First-principles data

Task: estimate the rev-vdW-DF2 result for the reaction cyclo[CH(SiH)CHCHCHCH]* → (Cp)* + SiH* on Si-terminated hexagonal MoSi2(10-11).
Answer: Si-C bond length in the transition state (breaking bond) 2.89 Å, ν_imag of the transition state (magnitude, slab frozen) 114 cm-1, net Bader charge on the adsorbate in the activated complex -0.83 e and ΔE_ZPE‡ for the forward reaction -0.05 eV

Q: What does HSE06 on r2SCAN geometries give for an O atom (bonded to 1 In and 2 Ga; 3.89 Å from the defect) at an O vacancy (charge 0; the missing O was bonded to 2 In and 1 Zn; nearest metals In at 1.8 Å, Zn at 2.1 Å, In at 2.5 Å, Ga at 3.1 Å and Ga at 3.6 Å) in a-InGaZnO4 at a low density of 5.24 g/cm³ (remark: such values missed their lab check; a learned potential made the glass; the sign means little, as η is near 1)?
A: The ¹⁷O QCC (C_Q) is -5.60 MHz.

Q: What does LC-ωPBE-D3(BJ)/SMD//B3LYP-D4 give for the conversion of CH3C(O)OOH and SiH3(GeH3) to CH3COOH and SiH2(OH)(GeH3) in an aqueous medium (undissociated molecules at 1 mol/L in pure water, no explicit solvent) (remark: checked against only a few measurements)?
A: The reaction Gibbs energy ΔrG at 25 °C is -412.1 kJ/mol.

Q: What does r2SCAN give for orthorhombic GaLuPt (Pnma) (r2SCAN structure, axes b < a < c)?
A: The resistivity–mean free path product for transport along a, constant-λ approximation is 10.9 ×10⁻¹⁶ Ω m², the ρ₀λ product along b (constant mean free path approximation) is 13.5 ×10⁻¹⁶ Ω m², the c-axis ρ₀λ figure of merit in the constant-mean-free-path approximation is 22.4 ×10⁻¹⁶ Ω m² and the resistivity times electron mean free path (same λ for all states, from the directional mean of the conductivity) is 14.3 ×10⁻¹⁶ Ω m².